Au(111) under 3% of biaxial compression by r²SCAN+rVV10 => d-band centre of top-layer Au relative to the Fermi level -3.70 eV